Calculated properties

Formula  Symmetry  Case  Method  Remark  Result
monoclinic La-Au-Al compound La3AuAl3  #12  neutral vacant La site (Va_La) (next to 6 Al, 2 Au and 3 La), 42-atom cell  HSE06 hybrid DFT  -  DOS within ~0.4 eV of E_F 0.522 states/eV per atom
L12 Fe3Ge  -  Ru on the Ge site (Ru_Ge), 1 in 8  r2SCAN+rVV10  -  DOS within ~0.4 eV of E_F 0.567 states/eV per atom; degree of spin polarisation around E_F -18.26 %; maximum site-projected spin moment 2.734 μB
Y3Sc5S8  R-3m  -  BEEF-vdW  -  DOS within ~0.4 eV of E_F 0.546 states/eV per atom
tetragonal SrIrSi (strontium iridium silicide)  #129  neutral Si on the Ir site (Si_Ir), 24-atom cell  BEEF-vdW  -  DOS within ~0.4 eV of E_F 0.526 states/eV per atom
hexagonal Zr2Ru12Si7 (zirconium ruthenium silicide)  #174  Hf on the Zr site (Hf_Zr) (18-fold site), 1 in 4  r2SCAN meta-GGA  -  DOS within ~0.4 eV of E_F 0.767 states/eV per atom
HfPd2Si2  I4/mmm  neutral Pd-on-Hf antisite, 25-atom cell  DFT (PBEsol)  -  DOS within ~0.4 eV of E_F 0.485 states/eV per atom
ferrite (Fe)  -  substitutional Pd (Pd_Fe), 3.12% Pd  DFT (PBEsol)  -  DOS within ~0.4 eV of E_F 0.963 states/eV per atom; degree of spin polarisation around E_F 24.41 %; net spin magnetic moment per cell 68.16 μB; maximum site-projected spin moment 2.299 μB
orthorhombic Ca2Ni4InSb3 (calcium nickel indium antimonide)  #21  Ba on the Ca site (Ba_Ca), 1 in 6  HSE06 hybrid DFT  -  DOS within ~0.4 eV of E_F 0.396 states/eV per atom
trigonal Ag-In compound Ag9In5  #156  -  r2SCAN meta-GGA  doubtful  DOS within ~0.4 eV of E_F 0.303 states/eV per atom
monoclinic Ta2Nb4As3P3  #8  Ge on the P site (Ge_P) (next to 5 Nb and 1 Ta), 1 in 9  optB88-vdW  -  DOS within ~0.4 eV of E_F 0.339 states/eV per atom
monoclinic Y4ScSe7 (yttrium scandium selenide)  #8  neutral vacant Y site (Va_Y) (site 1 of 4), 36-atom cell  HSE06 hybrid DFT  -  DOS within ~0.4 eV of E_F 0.003 states/eV per atom
orthorhombic Ti-Ta-W compound TiTaW4  #65  Hf on the Ti site (Hf_Ti), 1 in 6  GAM  -  DOS within ~0.4 eV of E_F 0.765 states/eV per atom
rhombohedral Ta-V-W compound Ta2V3W  #166  neutral O interstitial (O_i), 24-atom cell  LDA+U  doubtful: the average over energy may be far from the value at the Fermi level itself, and can even change the other way  DOS within ~0.4 eV of E_F 0.665 states/eV per atom
tetragonal W-Co-Ni-Cu compound W2CoNi4Cu  #123  -  BEEF-vdW  -  DOS within ~0.4 eV of E_F 1.585 states/eV per atom
monoclinic NbW2S3Te3  #8  -  DFT-LDA  -  DOS within ~0.4 eV of E_F 0.349 states/eV per atom
tetragonal Mg-Pt-Au compound Mg3Pt2Au  #123  neutral vacant Au site (Va_Au), 54-atom cell  HSE06 hybrid DFT  doubtful  DOS within ~0.4 eV of E_F 0.209 states/eV per atom
Ba2PdAg3Sb4  P-4m2  -  HSE06 hybrid DFT  doubtful  DOS within ~0.4 eV of E_F 0.332 states/eV per atom
orthorhombic Ag-Ni-Au compound Ag2NiAu  #65  -  HSE06 hybrid DFT  -  DOS within ~0.4 eV of E_F 0.430 states/eV per atom
Hf3Zr2C2N3  C2/m  -  HSE06 hybrid DFT  -  DOS within ~0.4 eV of E_F 0.186 states/eV per atom
hexagonal Y3O (yttrium oxide)  #182  -  r2SCAN+D3(BJ)  -  DOS within ~0.4 eV of E_F 1.091 states/eV per atom
monoclinic Ca-Ag-In compound CaAg6In6  #12  Zn on the Ag site (Zn_Ag) (site 1 of 2), 1 in 12  N12  -  DOS within ~0.4 eV of E_F 0.335 states/eV per atom
Ru2Ni2Cu  P-3m1  -  HSE06 hybrid DFT  -  DOS within ~0.4 eV of E_F 0.589 states/eV per atom
monoclinic Y3ScSi6Ge6  #8  -  r2SCAN+SOC  -  DOS within ~0.4 eV of E_F 0.328 states/eV per atom
Ag7Cu2  R-3  neutral Ag vacancy (next to 6 Ag and 6 Cu), 36-atom cell  r2SCAN meta-GGA  doubtful  DOS within ~0.4 eV of E_F 0.247 states/eV per atom